| Crystal | Case | Functional | Remark | Result |
|---|---|---|---|---|
| bare TiN(100) | ordered monolayer of the carboxylic acid C11H5F17O2 (R-COOH → RCOO* + ½ H2, R = 1H,1H,2H,2H-perfluorodecyl) | optB88-vdW on rev-vdW-DF2 geometries | not checked against measurements; a small difference, which magnifies errors | reaction energy per added molecule (on going from 2.80 to 3.20 per nm², negative if favourable) -3.6 eV; reaction energy per added molecule (on going from 3.20 to 3.74 per nm², negative if favourable) -3.7 eV |
| bare Cu$_{2}$O(111) surface | ordered monolayer of the phosphonic acid C4H11O3P (R-PO(OH)2 → RPO3H* + H*, R = butyl, H* on a surface anion) | rev-vdW-DF2 | not checked against measurements; a non-stoichiometric surface may be more stable; a small difference, which magnifies errors; at one density or more, not every molecule is bonded to the surface; at one density or more, protons moved, so the layer isn't quite the equation's product; at one density or more, includes a rearrangement of the surface | reaction energy per added molecule (on going from 3.23 to 4.84 per nm², negative if favourable) -1.7 eV |
| 4H-SiC(0001), with one OH on each top Si atom | ordered monolayer of the silanetriol C18H40O3Si (O-H* + R-Si(OH)3 → O-Si(OH)2R* + H2O, R = octadecyl) | optB88-vdW on rev-vdW-DF2 geometries | not checked against measurements; on the hexagonally stacked one of this polytype's two terraces; the silanes aren't cross-linked; a small difference, which magnifies errors | reaction energy per added molecule (on going from 4.07 to 4.88 per nm², negative if favourable) 1.6 eV |
| β-Si$_{3}$N$_{4}$(0001) surface with 6.0 OH/nm² and 6.0 NH/nm² | ordered monolayer of the silanetriol C11H26O4Si (O-H* + R-Si(OH)3 → O-Si(OH)2R* + H2O, R = 11-hydroxyundecyl) | BEEF-vdW on rev-vdW-DF2 geometries | not checked against measurements; the silanes aren't cross-linked; a small difference, which magnifies errors | reaction energy per added molecule (on going from 2.00 to 4.00 per nm², negative if favourable) -0.4 eV |